Computed values

## r-BS (R-3m)
diffusion Monte Carlo on cohesion (with LDA's fixed nodes) results
DMC cohesive energy: 4.93 eV atom⁻¹